Computed values

crystal; system; theory; remark; Gibbs energy rise at 25 °C (between the two points that set ωB97M-V's barrier) [kJ/mol]
hydrolytic Si–N scission by liquid H2O in a Si(NH2)(OH)2-NHSiH3 cluster representing silicon nitride; model with 3 extra explicit waters, reacting associatively in pure water; B3LYP-D4/C-PCM; "this method missed its lab check; ωB97M-V's Si-N barriers are far below those from measured etch rates"; 54.5
breaking of the Ge-Si bond in a cluster model of SiGe, GeH3-SiH3, on reaction with HF2⁻ in the aqueous phase; 1 M etchant, +3 explicit H2O, direct reaction, no adduct formed; B3LYP-D4/C-PCM; "this method missed its lab check; ωB97M-V's barriers for Ge and SiGe are far above those from measured etch rates"; 176.2
attack of H3PO4(aq) that breaks the Si–N bond of Si(NHSiH3)2F-NHSiH3 (a cluster representing silicon nitride); 3 additional explicit water molecules, 1 M etchant, associative mechanism; B3LYP-D4/C-PCM; "this method missed its lab check; ωB97M-V's Si-N barriers are far below those from measured etch rates"; 44.2
aqueous cleavage of the In-O bond of In(OH)2(H2O)-OZn(OH)(H2O)2 (a cluster model of an oxide of In, Ga, Zn or Sn, such as IGZO or ITO) by F⁻; 3 additional explicit water molecules, 1 M etchant, pathway in which the metal first binds the incoming group; B3LYP-D4/C-PCM; "this method missed its lab check; the metal has fewer neighbors than in many solids, so may react far more easily than its film; the metal may hold too few waters; ωB97M-V's barriers on metals are below measured ones; forms with a further bridge, which can be much lower, were left out"; 29.9
the aqueous cleavage of the Si-Si bond of Si(SiH3)(OH)F-SiH3 (a cluster model of silicon) by water; 3 further explicit waters, in pure water, associative path; B3LYP-D4/C-PCM; this method missed its lab check; 92.1
aqueous-phase F⁻ attack that cleaves the Si–N bond of the SiN_x model cluster SiF3-N(SiH3)2; 3 additional explicit water molecules, 1 M etchant, associative mechanism; B3LYP-D4/C-PCM; "this method missed its lab check; ωB97M-V's Si-N barriers are far below those from measured etch rates"; 55.9
wet-etch step in which aqueous OH⁻ breaks the Si-H bond in silicon native oxide (modeled as the cluster Si(OSiH3)2(SiH3)-H); 3 additional explicit water molecules, 1 M etchant, associative mechanism; B3LYP-D4/C-PCM; this method missed its lab check; 46.5
attack of H2SO4(aq) that breaks the Si–N bond of Si(NH2)2(OH)-NHSiH3 (a cluster representing silicon nitride); 3 extra explicit H2O, [preassociated etchant] = 1 M, associative mechanism; B3LYP-D4/C-PCM; "this method missed its lab check; probably overstates the barrier, as another protonated group would leave first; ωB97M-V's Si-N barriers are far below those from measured etch rates"; 36.4
Si–C acid hydrolysis by H3O⁺(aq) in SiC or SiCO modeled as a Si(CH2SiH3)2F-CH2SiH3 cluster; 1 M etchant, +3 explicit H2O, direct reaction, no adduct formed; B3LYP-D4/C-PCM; "this method missed its lab check; probably too high, as the hydronium must stay beside the bond"; 175.5
Si–O bond hydrolysis of the low-k SiCOH model cluster Si(CH3)2F-OSiH3 in liquid water; model with 3 extra explicit waters, reacting associatively in pure water; B3LYP-D4/C-PCM; "this method missed its lab check; a lower path may exist"; 112.0
the aqueous cleavage of the Ge-O bond of Ge(OH)2F-OSiH3 (a cluster model of SiGe's oxide) by H2O2 (keeping its O-O bond); 3 further explicit waters, etchant at 1 mol/L, associative path; B3LYP-D4/C-PCM; this method missed its lab check; 43.9
the aqueous cleavage of the Si-O bond of Si(OSiH3)2(NH2)-OSiH3 (a cluster model of silicon oxynitride) by water (helped by H3PO4); 3 further explicit waters, etchant at 1 mol/L, associative path; B3LYP-D4/C-PCM; this method missed its lab check; 26.5
the aqueous cleavage of the Si-N bond of Si(NH2)2F-NHSiH3 (a cluster model of silicon nitride) by F⁻; 3 further explicit waters, etchant at 1 mol/L, associative path; B3LYP-D4/C-PCM; "this method missed its lab check; ωB97M-V's Si-N barriers are far below those from measured etch rates"; 78.2
Ge–H bond oxidation in GeH(GeH3)(OH)-H (Ge cluster model) by aqueous HO2⁻; with 3 extra water molecules treated explicitly, 1 mol L⁻¹ etchant, oxidation via a multistep mechanism; B3LYP-D4/C-PCM; "this method missed its lab check; ωB97M-V's barriers for Ge and SiGe are far above those from measured etch rates"; 100.6
oxidation of the Si–Ge linkage in the SiGe model compound Si(GeH3)3–GeH3 with AcOOH in H2O; oxidation by a one-step mechanism, 1 mol dm⁻³ etchant, 3 explicit water molecules added; B3LYP-D4/C-PCM; "this method missed its lab check; ωB97M-V's barriers for Ge and SiGe are far above those from measured etch rates"; 120.0
attack of aqueous HF2⁻ on SiGe beneath its native oxide (modeled by the Ge(OSiH3)(SiH3)2-SiH3 cluster) with rupture of the Ge–Si bond; 3 additional explicit water molecules, 1 M etchant, associative mechanism; B3LYP-D4/C-PCM; "this method missed its lab check; ωB97M-V's barriers for Ge and SiGe are far above those from measured etch rates"; 169.9
aqueous SiH(SiH3)2-H + H2O reaction (Si-H cleavage, Si cluster model); model with 4 extra explicit waters, reacting associatively in pure water; B3LYP-D4/C-PCM; this method missed its lab check; 138.5
Ga–P bond cleavage in GaCl2(H2O)-PH2 (a cluster model of GaP) by HF in aqueous solution; 3 additional explicit water molecules, 1 M etchant, pathway in which the metal first binds the incoming group; B3LYP-D4/C-PCM; "this method missed its lab check; the metal has fewer neighbors than in many solids, so may react far more easily than its film; the metal may hold too few waters; ωB97M-V's barriers on metals are below measured ones"; 28.5
the aqueous cleavage of the Al-N bond of Al(OH)2(H2O)-NHAl(OH)2(H2O) (a cluster model of AlN) by water; 3 further explicit waters, in pure water, hydrolysis; B3LYP-D4/C-PCM; "this method missed its lab check; the metal has fewer neighbors than in many solids, so may react far more easily than its film; the metal may hold too few waters; ωB97M-V's barriers on metals are below measured ones; forms with a further bridge, which can be much lower, were left out"; 57.3
hydrolysis of the Si–N bond in the SiCN cluster model Si(CH2SiH3)(OH)2-NHSiH3 by H2O in aqueous solution; adduct-free direct route in pure H₂O, 3 explicit waters in addition to the reactants; B3LYP-D4/C-PCM; "this method missed its lab check; ωB97M-V's Si-N barriers are far below those from measured etch rates"; 96.6
Ga–As bond cleavage in GaCl2(H2O)-AsH2 (a cluster model of GaAs) by H3PO4 in aqueous solution; 3 additional explicit water molecules, 1 M etchant, pathway in which the metal first binds the incoming group; B3LYP-D4/C-PCM; "this method missed its lab check; the metal has fewer neighbors than in many solids, so may react far more easily than its film; the metal may hold too few waters; ωB97M-V's barriers on metals are below measured ones"; 47.9
aqueous cleavage of the Si-Cl bond of Si(SiH3)3-Cl (a cluster model of silicon after a halogen's etch) by water (helped by NH4⁺); 1 M etchant, +3 explicit H2O, direct reaction, no adduct formed; B3LYP-D4/C-PCM; this method missed its lab check; 54.3
attack of H2SO4(aq) that breaks the Si–N bond of Si(OH)3-NHSiH3 (a cluster representing silicon nitride); 3 extra explicit H2O, [preassociated etchant] = 1 M, associative mechanism; B3LYP-D4/C-PCM; "this method missed its lab check; ωB97M-V's Si-N barriers are far below those from measured etch rates"; 24.8
aqueous-phase reaction in which HO2⁻ oxidizes the Ge-Ge bond of the germanium model cluster GeH(OH)2-GeH3; with 3 extra water molecules treated explicitly, 1 mol L⁻¹ etchant, oxidation via a multistep mechanism; B3LYP-D4/C-PCM; "this method missed its lab check; ωB97M-V's barriers for Ge and SiGe are far above those from measured etch rates"; 70.8
the aqueous cleavage of the Si-Si bond of Si(OH)2-Si on an edge of a ten-atom cage cut from silicon and capped with H, as on a (100) face (a cluster model of silicon) by HF2⁻; 3 further explicit waters, etchant at 1 mol/L, associative path; B3LYP-D4/C-PCM; this method missed its lab check; 59.2
breaking of the Hf-O bond in a cluster model of HfO2, Hf(OH)3-OHf(OH)3, on reaction with H2PO4⁻ in the aqueous phase; 3 additional explicit water molecules, 1 M etchant, pathway in which the metal first binds the incoming group; B3LYP-D4/C-PCM; "this method missed its lab check; the metal has fewer neighbors than in many solids, so may react far more easily than its film; the metal may hold too few waters; ωB97M-V's barriers on metals are below measured ones; forms with a further bridge, which can be much lower, were left out"; 58.8
the aqueous cleavage of the Si-N bond of SiH-NH at a corner of the cage Si4(NH)6, whose other corners bear H (a cluster model of silicon nitride) by F⁻; 3 further explicit waters, etchant at 1 mol/L, associative path; B3LYP-D4/C-PCM; "this method missed its lab check; ωB97M-V's Si-N barriers are far below those from measured etch rates"; 46.4
the aqueous cleavage of the Ga-O bond of Ga(OH)F(H2O)-OGa(OH)2(H2O) (a cluster model of Ga2O3) by acid hydrolysis with H3O⁺; 3 further explicit waters, etchant at 1 mol/L, hydrolysis; B3LYP-D4/C-PCM; "this method missed its lab check; the metal has fewer neighbors than in many solids, so may react far more easily than its film; the metal may hold too few waters; ωB97M-V's barriers on metals are below measured ones; forms with a further bridge, which can be much lower, were left out"; 34.9
aqueous cleavage of the Si-O bond of Si(OH)2(O⁻)-OSiH3 (a cluster model of SiO2 in an alkali) by F⁻; 3 additional explicit water molecules, 1 M etchant, associative mechanism; B3LYP-D4/C-PCM; "this method missed its lab check; continuum solvation is poor at so high a charge"; 71.6
the aqueous oxidation of the Si-Si bond of Si(SiH3)F2-SiH3 (a cluster model of silicon) by Cl2; 3 further explicit waters, etchant at 1 mol/L, multistep oxidation; B3LYP-D4/C-PCM; this method missed its lab check; 69.8
breaking of the Si-Ge bond in a cluster model of SiGe, SiHF2-GeH3, on reaction with HF2⁻ in the aqueous phase; 3 additional explicit water molecules, 1 M etchant, associative mechanism; B3LYP-D4/C-PCM; "this method missed its lab check; ωB97M-V's barriers for Ge and SiGe are far above those from measured etch rates"; 50.7
the aqueous cleavage of the Si-Cl bond of Si(OH)3-Cl by HF2⁻; 3 further explicit waters, etchant at 1 mol/L, associative path; B3LYP-D4/C-PCM; this method missed its lab check; 40.2